When HfWTi₂O₈ (Cmmm) (-2% uniaxial strain along [100]) is calculated with r2SCAN meta-GGA, the volume is 11 Å³ per atom. We ran DFT (PBEsol) on PdZnAl (F-43m) and found that its density is 6.545 g/cm³, its mean distance to the nearest neighbour is 2.540 Å, its lattice constant a is 5.865 Å and its mean distance from the Pd site to its 8 nearest neighbours is 2.540 Å.